Simulation summary

| crystal | symmetry | case | method | remark | result |
|---|---|---|---|---|---|
| YTlGeBr6 | - | (11-20) film, about 14 Å thick (on the ordered crystal's own axes) | HISS | - | calculated energy band gap 4.37 eV |
| SrIrGe3 | I4mm | (100) surface, 13.3 Å film | DFT (LDA) | - | work function Φ 4.11 eV |
| GaSBr | Pmn21 | Pb substituting for Ga, 1 in 8 | rVV10 | - | net μ_spin per cell 0.941 μB; maximum local spin moment 0.273 μB |
| NiCuF6 | R-3 | (11-20) surface, 9.7 Å film | hybrid DFT (HSE06) | doubtful: the run may have ended in a false, metastable or unconverged electronic or spin state | calculated energy band gap 2.06 eV |